With optB88-vdW//rev-vdW-DF2, we obtain for the surface reaction CH₃CC* + O* ⟶ CH₂CC* + OH* on the Mo(110) slab (remark: the same calculation in rev-vdW-DF2 missed its lab check) a reaction barrier referenced to the separately adsorbed reactants of 1.81 eV.